First-principles data

According to CCSD(T)//ωB97X-D3(BJ), the gas-phase ion-pair formation e⁻ + Ta(vinyl)Cl4 → Ta(vinyl)Cl3⁺ + Cl⁻ + e⁻ (remark: not checked against measurements) has a thermodynamic threshold energy at 0 K of 7.05 eV.
According to B2GP-PLYP-D3(BJ)//ωB97X-D3(BJ), the gas-phase dissociative electron attachment e⁻ + BBr3(NHMe2) → BBr3⁻ + HNMe2 (remark: not checked against measurements) has a thermodynamic threshold energy at 0 K of 0.62 eV.
At the r2SCAN-D4//ωB97X-D3(BJ) level, the dissociative attachment process e + AsCl2(NiPr2) → Cl⁻ + AsCl(NiPr2) in the gas phase (remark: not checked against measurements) shows a thermodynamic threshold energy at 0 K of -0.26 eV.
At the PBE0-D3(BJ)//ωB97X-D3(BJ) level, the gas-phase dissociative electron attachment e⁻ + BMe2(Me-amd) → BMe2⁻ + Me-amd (Me-amd: N,N'-dimethylacetamidinato) (remark: not checked against measurements) shows a thermodynamic threshold energy at 0 K of 5.14 eV.
According to CCSD(T)//ωB97X-D3(BJ), dissociative electron attachment to gas-phase Co(CO)2(NO)(NH3) producing Co(CO)2(NO)⁻ and NH3 (remark: not checked against measurements; some of this molecule's thresholds have a large triples correction) has a thermodynamic threshold energy at 0 K of -0.69 eV.
According to r2SCAN-D4//ωB97X-D3(BJ), the gas-phase dissociative electron attachment e⁻ + ScH(iPr)2 → ScH(iPr)⁻ + iPr (remark: not checked against measurements) has a thermodynamic threshold energy at 0 K of 1.90 eV.
According to B2GP-PLYP-D3(BJ)//ωB97X-D3(BJ), the gas-phase dissociative electron attachment e⁻ + VPhCl3 → VPhCl2⁻ + Cl (remark: not checked against measurements) has a thermodynamic threshold energy at 0 K of 1.19 eV.
According to PBE0-D3(BJ)//ωB97X-D3(BJ), the gas-phase dissociative electron attachment e⁻ + CoCp(PMe3) → Co(PMe3) + Cp⁻ (remark: not checked against measurements; a ground state's spin is unsure) has a thermodynamic threshold energy at 0 K of 2.17 eV.
According to r2SCAN-D4//ωB97X-D3(BJ), the gas-phase dissociative ionization e⁻ + Pt(OH)(dmap) → Pt(OH)⁺ + dmap + 2 e⁻ (dmap: 1-dimethylamino-2-propoxo) (remark: not checked against measurements) has a thermodynamic threshold energy at 0 K of 13.27 eV.
According to PBE0-D3(BJ)//ωB97X-D3(BJ), the gas-phase dissociative ionization e⁻ + Cr(C6H6)(CO)3 → Cr(CO)3 + C6H6⁺ + 2 e⁻ (remark: not checked against measurements; the double hybrid and the other functionals disagree; a ground state's spin is unsure) has a thermodynamic threshold energy at 0 K of 11.73 eV.
According to ωB97M-V//ωB97X-D3(BJ), the gas-phase dissociative ionization e⁻ + AsMe2(OiPr) → AsMe(OiPr) + CH3⁺ + 2 e⁻ (remark: not checked against measurements) has a thermodynamic threshold energy at 0 K of 12.41 eV.
According to r2SCAN-D4//ωB97X-D3(BJ), the gas-phase dissociative electron attachment e⁻ + IrCp(CO)(thf) → Ir(CO)(thf)⁻ + Cp (thf: tetrahydrofuran) (remark: not checked against measurements) has a thermodynamic threshold energy at 0 K of 2.07 eV.